Calculated properties

r²SCAN+SOC run on D024 TiPt3 [P63/mmc], Sb substituting for Pt (site 1 of 2), 1 in 24 finished: substitutional energy = 2.10 eV